When Ni3Te4 (space group C2/m) is calculated with DFT-PBEsol, the average distance between Ni and its 7 nearest neighbours is 2.612 angstrom.